First-principles data

[DFT-PBEsol] Ba2Au2Sn (Immm): lowest optical phonon at the zone centre (negative if imaginary) = 51.73 cm⁻¹
[PET-OMAD-S+D3(BJ) (machine-learned potential)] In6TeS2Se3 (Cm): lowest optical phonon at the zone centre (negative if imaginary) = 29.98 cm⁻¹
[DFT-PBEsol] Sc4O5 (I4/m): lowest optical phonon at the zone centre (negative if imaginary) = 190.7 cm⁻¹
[DFT-PBEsol] CoNi2Cu2 (P-3m1): lowest optical phonon at the zone centre (negative if imaginary) = 80.56 cm⁻¹